compound, space group, experiment, functional, result
Ti2N2O, Cmc21, -, r2SCAN meta-GGA, crystal density 2.838 g/cm³; mean distance to the closest neighbouring atom 1.847 Å; a-axis length 10.04 Å; unit-cell edge length b 6.012 Å; c-axis length 5.418 Å; average nearest-neighbor distance around Ti (CN = 4) 1.884 Å
SrGeTe2, No. 166, -, r2SCAN meta-GGA, crystal density 5.320 g/cm³; mean distance to the closest neighbouring atom 3.132 Å; a-axis length 4.485 Å; c-axis length 22.34 Å; average distance from the Sr site to its 6 nearest neighbors 3.317 Å
SnHfS2Se2, No. 12, -, r²SCAN+rVV10, crystal density 5.821 g/cm³; mean distance to the closest neighbouring atom 2.603 Å; a-axis length 13.76 Å; unit-cell edge length b 3.706 Å; c-axis length 6.536 Å; lattice parameter β (conventional cell) 117.2 deg
Ti3V2CrN6, C2/m, -, r2SCAN meta-GGA, crystal density 5.722 g/cm³; mean distance to the closest neighbouring atom 2.076 Å; a-axis length 5.122 Å; unit-cell edge length b 9.055 Å; c-axis length 5.069 Å; lattice parameter β (conventional cell) 109.6 deg
ScGa2Al2N5, R3m, -, r2SCAN meta-GGA, crystal density 4.423 g/cm³; mean distance to the closest neighbouring atom 1.932 Å; a-axis length 3.190 Å; c-axis length 39.42 Å; average distance from the Sc site to its 4 nearest neighbors 2.045 Å
rutile vanadium dioxide, -, "density 4.65 g/cm³ (C4 (rutile type)), a = 4.55, c = 2.86 Å (rutile, high-temperature phase, above 68 C)", DFT (PBEsol), crystal density 4.768 g/cm³; mean distance to the closest neighbouring atom 1.905 Å; a-axis length 4.538 Å; c-axis length 2.805 Å; average distance from the V site to its 6 nearest neighbors 1.910 Å
SbBP2, No. 156, -, r2SCAN meta-GGA, crystal density 4.098 g/cm³; mean distance to the closest neighbouring atom 2.204 Å; a-axis length 3.424 Å; c-axis length 15.53 Å; average distance from the Sb site to its 4 nearest neighbors 2.742 Å
AuLiCuPSe4, I-4, -, r2SCAN meta-GGA, crystal density 5.733 g/cm³; mean distance to the closest neighbouring atom 2.350 Å; a-axis length 5.766 Å; c-axis length 10.70 Å; average nearest-neighbor distance around Cu (CN = 4) 2.392 Å; average nearest-neighbor distance around Li (CN = 4) 2.508 Å
TaAlSn, Imma, -, r2SCAN meta-GGA, crystal density 8.007 g/cm³; mean distance to the closest neighbouring atom 2.823 Å; a-axis length 5.727 Å; unit-cell edge length b 7.008 Å; c-axis length 6.752 Å; average nearest-neighbor distance around Sn (CN = 15) 3.534 Å
rocksalt germanium monosulfide, -, "GeS (amorphous): density 3.31 g/cm³ (red-brown form, specific gravity)", r2SCAN meta-GGA, crystal density 4.429 g/cm³; mean distance to the closest neighbouring atom 2.697 Å; a-axis length 5.395 Å; average distance from the S site to its 6 nearest neighbors 2.697 Å
Zr2HfLi3Se6, No. 162, -, r2SCAN meta-GGA, crystal density 5.887 g/cm³; mean distance to the closest neighbouring atom 2.713 Å; a-axis length 6.474 Å; c-axis length 6.649 Å; average nearest-neighbor distance around Zr (CN = 6) 2.731 Å; average nearest-neighbor distance around Hf (CN = 6) 2.702 Å
Ti2Cd, P63/mmc, -, r2SCAN meta-GGA, crystal density 6.238 g/cm³; mean distance to the closest neighbouring atom 2.774 Å; a-axis length 4.715 Å; c-axis length 5.755 Å; average distance from the Cd site to its 11 nearest neighbors 2.945 Å
GaRu8, No. 139, -, r2SCAN meta-GGA, crystal density 11.85 g/cm³; mean distance to the closest neighbouring atom 2.599 Å; a-axis length 8.066 Å; c-axis length 3.785 Å; average distance from the Ru site to its 12 nearest neighbors 2.679 Å
Al2LuYO6, No. 148, -, r2SCAN meta-GGA, crystal density 5.533 g/cm³; mean distance to the closest neighbouring atom 1.934 Å; a-axis length 5.234 Å; c-axis length 15.71 Å; average distance from the Lu site to its 6 nearest neighbors 2.230 Å
TiTe2S, No. 11, -, r²SCAN+D3(BJ), crystal density 5.857 g/cm³; mean distance to the closest neighbouring atom 2.566 Å; a-axis length 5.408 Å; unit-cell edge length b 3.641 Å; c-axis length 9.847 Å; lattice parameter β (conventional cell) 101.4 deg
Cu2Ge4SbAs5, No. 8, -, r2SCAN meta-GGA, crystal density 5.507 g/cm³; mean distance to the closest neighbouring atom 2.396 Å; a-axis length 6.977 Å; unit-cell edge length b 12.03 Å; c-axis length 6.977 Å; lattice parameter β (conventional cell) 109.8 deg
VWC, No. 164, -, r2SCAN meta-GGA, crystal density 11.72 g/cm³; mean distance to the closest neighbouring atom 2.051 Å; a-axis length 2.975 Å; c-axis length 9.128 Å; average distance from the V site to its 3 nearest neighbors 2.016 Å
Ti5V, P-62m, -, r2SCAN meta-GGA, crystal density 4.831 g/cm³; mean distance to the closest neighbouring atom 2.802 Å; a-axis length 5.011 Å; c-axis length 4.588 Å; average distance from the V site to its 12 nearest neighbors 2.844 Å
Hf2ZrCu, P4/mmm, -, r2SCAN meta-GGA, crystal density 10.80 g/cm³; mean distance to the closest neighbouring atom 2.899 Å; a-axis length 3.170 Å; c-axis length 7.833 Å; average distance from the Cu site to its 8 nearest neighbors 2.816 Å
Ag2B, Immm, -, r2SCAN meta-GGA, crystal density 8.580 g/cm³; mean distance to the closest neighbouring atom 2.421 Å; a-axis length 3.956 Å; unit-cell edge length b 3.962 Å; c-axis length 5.595 Å; average distance from the Ag site to its 3 nearest neighbors 2.423 Å
Ta2SiP3, P-4m2, -, DFT (PBEsol), crystal density 9.100 g/cm³; mean distance to the closest neighbouring atom 2.543 Å; a-axis length 3.408 Å; c-axis length 7.586 Å; average distance from the Ta site to its 9 nearest neighbors 2.612 Å
SnCuSb2, No. 65, -, DFT (PBEsol), crystal density 7.493 g/cm³; mean distance to the closest neighbouring atom 2.666 Å; a-axis length 5.690 Å; unit-cell edge length b 8.314 Å; c-axis length 3.989 Å; average distance from the Cu site to its 6 nearest neighbors 2.686 Å
InRhZr4, No. 123, -, r2SCAN meta-GGA, crystal density 7.629 g/cm³; mean distance to the closest neighbouring atom 2.986 Å; a-axis length 3.323 Å; c-axis length 11.48 Å; Zr-site bond distance averaged over the first neighbor shell 3.151 Å
Zn2BeTe3, No. 9, -, DFT (PBEsol), crystal density 5.611 g/cm³; mean distance to the closest neighbouring atom 2.496 Å; a-axis length 7.228 Å; unit-cell edge length b 12.55 Å; c-axis length 7.221 Å; lattice parameter β (conventional cell) 109.2 deg